Simulation summary

r2SCAN gives Cu2InAlO4 (P-3m1, #164) an electron effective mass of 0.54 electron masses.
PBEsol predicts that TaMoCo2 (Cmmm, #65) has a bulk modulus of 262 GPa.
PBE predicts that ZrSi (Cmmm) has a formation energy of -0.56 eV per atom. Experimentally, ZrSi (phase not stated) has a formation enthalpy of -35.4 kcal/mol (298 K).
r2SCAN gives Pb3Hg2Te5 (C2/m, #12) (+1.2% biaxial strain in the (100) plane) a density of states within about 0.2 eV of the Fermi level of 0.236 states/eV per atom.